Simulation summary

When α-CuMoO4 (P-1) (temperature: 200) is calculated with Boltzmann equation in the hybrid HSE06 (remark: without scattering by spins), the mean phonon thermal conductivity at 200 K from Boltzmann transport with the HSE06 hybrid functional is 1.51 W/(m·K), the lowest directional lattice thermal conductivity at 200 K from the Boltzmann transport equation with HSE06 is 0.85 W/(m·K) and the lattice thermal conductivity anisotropy ratio κ_max/κ_min at 200 K (BTE, HSE06) is 2.63.